r²SCAN+D3(BJ) gives an In-for-Ti substitution in trigonal Ti₂SnS₆ (P3̄1m) (1 in every 6 substituted) a N(E) within ~0.4 eV of E_F of 0.310 states/eV per atom.
LDA predicts that trigonal Ca₃Pd₂In₃Ge (P31m) has a N(E) within ~0.4 eV of E_F of 0.415 states/eV per atom.
optB88-vdW gives a Cl-for-S substitution in 2H-niobium(IV) sulfide (1 in every 16 substituted) (remark: doubtful: the cells may differ in a second way, such as a distortion that only some of them made, so their differences needn't come from the stated change) a N(E) within ~0.4 eV of E_F of 0.604 states/eV per atom.
r²SCAN gives a neutral Zn monovacancy in trigonal Sc₃Zn₂Ga (P3̄m1) (36-site supercell) a N(E) within ~0.4 eV of E_F of 0.694 states/eV per atom.
OFR2 gives monoclinic NaGaTe₂ (C2/m) a N(E) within ~0.4 eV of E_F of 0.368 states/eV per atom.
r²SCAN+SOC gives a La-for-Ti substitution in B2 TiRu (doped with 6.25% lanthanum) a N(E) within ~0.4 eV of E_F of 0.339 states/eV per atom.
r²SCAN predicts that a neutral Y monovacancy (next to 3 Si and 3 Te) in triclinic Y₆Si₂AsTe₃ (P1̄) (36-site supercell) has a N(E) within ~0.4 eV of E_F of 0.234 states/eV per atom.
HSE gives Br substituting for S in V5S4 (I4/m) (1 in 12) a N(E) within ~0.4 eV of E_F of 0.431 states/eV per atom.